Computed values

Zr3ZnIn2 in P4/mmm, Pb substituting for In, 1 in 18 / HSE06 / DOS near EF (about ±0.4 eV) 0.582 states/eV per atom
rhombohedral SnInBr3 in R3c, no. 161 / HSE06 / calculated bandgap energy 2.10 eV
orthorhombic ordered Hg0.5Zn0.5Se in Pmn2_1, no. 31, neutral selenium interstitial, 32-atom cell / evGW0@r2SCAN / calculated largest Eg near the Fermi energy 0.588 eV / calculated energy gap between occupied and unoccupied states 0.588 eV
tetragonal Al2AuCuSe4 in I-4, no. 82 / PBEsol / ΔHf -0.52 eV per atom
rhombohedral Ga4Co2RuY in R-3m, no. 166, substitutional tin impurity at the gallium site (13-fold site), 1 in 16 / PBEsol / DOS near EF (about ±0.4 eV) 0.576 states/eV per atom
monoclinic Cd6S2Se3Te in Cm, no. 8, substitutional phosphorus impurity at the selenium site (site 2 of 3), 1 in 9 / r2SCAN / unit-cell parameter a 16.11 Å / cell length b 4.234 Å / lattice parameter c 10.37 Å / mean distance between the dopant and its 4 nearest neighbours 2.495 Å / change in average atomic volume -0.866 %
orthorhombic Ga4PdLa in Cmcm, no. 63 / BEEF-vdW / calculated bandgap energy 0.00 eV
monoclinic HgPbBaO2Br2 in Cm, no. 8, neutral lead vacancy defect, 28-atom cell / PBEsol / calculated largest Eg near the Fermi energy 2.700 eV / calculated energy gap between occupied and unoccupied states 0.150 eV
tetragonal ordered NbW0.5Mo0.5 in P4/mmm, no. 123, neutral molybdenum vacancy defect, 32-atom cell / HSE06 / DOS near EF (about ±0.4 eV) 0.620 states/eV per atom
tetragonal Al3Pt4ScCa2 in P-4m2, no. 115, neutral scandium-on-aluminum antisite (8-fold site), 30-atom cell, from the pure elements / PET-OMAD-S (machine-learned potential) / formation energy E_f 0.41 eV
trigonal ZrHf2C3 in P-3m1, no. 164, substitutional niobium impurity at the zirconium site, 12.5% Nb / r2SCAN+SOC / DOS near EF (about ±0.4 eV) 0.142 states/eV per atom
monoclinic In6Cu6La in C2/m, no. 12, substitutional manganese impurity at the copper site (site 1 of 2), 1 in 12 / BLYP / DOS near EF (about ±0.4 eV) 0.357 states/eV per atom / spin polarization ratio near the Fermi energy -18.05 % / net spin magnetic moment per cell 3.634 μ_B / largest local magnetic moment (spin contribution) 3.691 μ_B
monoclinic Ga3Pt2Rh10La6As9 in C2, no. 5, middle pair / BEEF-vdW (remark: doubtful: it includes the strain energy of another functional's geometry) / E_int of the pair (< 0 for attraction) -0.161 eV
trigonal NiPdCo6 in P3m1, no. 156, substitutional copper impurity at the cobalt site (site 5 of 6), 16.7% Cu / r2SCAN / unit-cell parameter a 2.538 Å / lattice parameter c 16.41 Å / mean distance between the dopant and its 12 nearest neighbours 2.537 Å / change in average atomic volume 1.234 %
tetragonal ordered Ag6Si0.5Ge0.5SO8 in I-4m2, no. 119 / PBEsol / calculated bandgap energy 0.00 eV
tetragonal CoMnCaBaO5 in I4/mmm, no. 139 / PET-OMat-S (machine-learned potential) / transverse acoustic velocity vT in polycrystalline form 2.380 km s⁻¹ / Debye temperature ΘD from the average sound velocity 339.9 K
TiV3Mo8 in P-4m2 / PBEsol / magnetic moment 0.09 μB/atom
K2TlBr3 in Immm, (001) surface, 20.9 Å film / LDA / ionisation energy 5.23 eV
(10-10)-oriented hexagonal Sn2Sc6Si surface in P-62m, no. 189, 6.6 Å film / PBEsol / DOS near EF (about ±0.2 eV) 1.740 states/eV per atom
CaCrP2O7 in P-1, neutral O vacancy (site 1 of 7), 44-atom cell / r2SCAN (remark: not the ground state) / net spin magnetic moment per cell 16 μ_B / largest local magnetic moment (spin contribution) 3.304 μ_B
tetragonal AgAuMn in I4mm, no. 107 / PBEsol / magnetic moment 1.33 μB/atom
monoclinic ordered Ga0.75Al0.25Sb in Pm, no. 6, neutral antimony vacancy defect (site 4 of 4), 32-atom cell, from the pure elements / PBEsol / formation energy E_f 2.95 eV
M'-TaGdO4, substitutional iridium impurity at the tantalum site, 1 in 4 / PBEsol / unit-cell parameter a 5.142 Å / cell length b 5.490 Å / lattice parameter c 5.341 Å / mean distance between the dopant and its 6 nearest neighbours 1.982 Å / change in average atomic volume 0.220 %
orthorhombic MoI3 in Pmmn, no. 59, substitutional bromine impurity at the iodine site (site 2 of 4), 1 in 24 / PBEsol+DMFT / largest persistent d-electron local moment in the paramagnet 2.225 μ_B / largest instantaneous d-shell moment m_inst 2.614 μ_B
L12 Pd3Fe in Pm-3m, no. 221, substitutional lead impurity at the iron site, 1 in 8 / r2SCAN / DOS near EF (about ±0.4 eV) 0.718 states/eV per atom / spin polarization ratio near the Fermi energy -40.05 % / largest local magnetic moment (spin contribution) 3.534 μ_B
P2S7 in P-1, Cl substituting for S (site 3 of 7), 1 in 28 / HSE06+D3 / calculated largest Eg near the Fermi energy 1.957 eV / calculated energy gap between occupied and unoccupied states 1.957 eV / net spin magnetic moment per cell 1 μ_B / largest local magnetic moment (spin contribution) 0.413 μ_B
chalcopyrite CdGeP2 in I-42d, Si substituting for P, 1 in 16 / BEEF-vdW (remark: doubtful: it includes the strain energy of another functional's geometry) / substitutional energy 1.39 eV
tetragonal Mo3Gd2O12 in P-42_1m, no. 113, substitutional sulfur impurity at the oxygen site (site 3 of 4), 1 in 24 / PBEsol / net spin magnetic moment per cell 28 μ_B / largest local magnetic moment (spin contribution) 6.860 μ_B
monoclinic YKSiS4 in P2_1, no. 4, substitutional bismuth impurity at the silicon site, 1 in 4 / SCAN / net spin magnetic moment per cell 1 μ_B / largest local magnetic moment (spin contribution) 0.256 μ_B
trigonal CrLiSe2 in P-3m1, no. 164 / r2SCAN+rVV10 / magnetic moment 0.75 μB/atom
Ca2MgAg4Al3 in P-4m2, Ti substituting for Ca, 25% Ti / PBEsol+DMFT / largest persistent d-electron local moment in the paramagnet 0.546 μ_B / largest instantaneous d-shell moment m_inst 1.748 μ_B
tetragonal Cr5Mo4 in I4/mmm, no. 139, neutral molybdenum vacancy defect, 27-atom cell / SG4 / DOS near EF (about ±0.4 eV) 0.846 states/eV per atom